Calculated properties

With SevenNet-0 (machine-learned potential), we obtain for Mo2TiSe6 in C2/m (remark: doubtful: it includes the strain energy of another functional's geometry) an energy of formation of -0.81 eV per atom.

With PET-OMat-S (machine-learned potential), we obtain for SrCaAu2In2 in P-3m1 an energy of formation of -0.66 eV per atom.